Computed values

N2O adsorbed on Ru(0001) precovered with 7.9 CO per nm², 1.02 nm² cell by rev-vdW-DF2 => shortest bond from adsorbate N to surface Ru 1.99 Å, shortest bond from adsorbate O to surface Ru 2.07 Å, N-N bond length within the adsorbate 1.36 Å, N-O bond length within the adsorbate 1.36 Å
BuNH2 adsorbed on bare RuO2(110), coverage 0.85 per nm², intact by rev-vdW-DF2 => shortest bond from adsorbate N to surface Ru 2.16 Å
EtNH2 adsorbed on bare RuAl(110), coverage 1.00 per nm², intact by vdW-DF2 => shortest bond from adsorbate N to surface Ru 2.36 Å